First-principles data

Task: estimate the LC-ωPBE result for SrSiNbVO8 (space group P3, trigonal).
Answer: calculated lowest direct bandgap 10.18 eV

Q: What does sX-LDA give for WGeO4 (space group Pnna, orthorhombic) (biaxially strained by +2% in the (001) plane)?
A: The calculated lowest direct bandgap is 1.732 eV.

Q: What does revM11 give for C2H6Cl5SeTa (space group Cmc21) (at 0.5 GPa)?
A: The calculated lowest direct bandgap is 8.588 eV.

Q: What does CAM-B3LYP give for C20H17N3O3 (space group P1, triclinic) (under 1 GPa)?
A: The calculated lowest direct bandgap is 6.931 eV.

Q: What does LAK give for ordered Hg0.5Zn0.5Se0.5Te0.5 (space group P-4m2, tetragonal)?
A: The calculated lowest direct bandgap is 0.456 eV.

Task: estimate the DD-PBE0 result for BaSrYVO6 (space group I-4, tetragonal) (in the unit cell of BaSrYTaO6).
Answer: calculated lowest direct bandgap 2.858 eV

Task: estimate the DD-PBE0 result for ordered Sr2Ta0.5Nb0.5NO3 (space group Amm2, orthorhombic).
Answer: calculated lowest direct bandgap 1.974 eV and optical transition energy (median) 7.829 eV

Task: estimate the GW (G₀W₀@r2SCAN) result for C3H20Cl2N2O5Pt (space group P-1) (at 2 GPa).
Answer: calculated lowest direct bandgap 4.688 eV